orthorhombic Mg2PoTe [No. 55], ion: Mg, by: vacancy, directions: 1; r2SCAN+rVV10 (on a learned potential's structures, which DFT didn't relax again where its forces were small, with any size correction from that potential's own relaxations); migration barrier for Mg by vacancies: 0.67 eV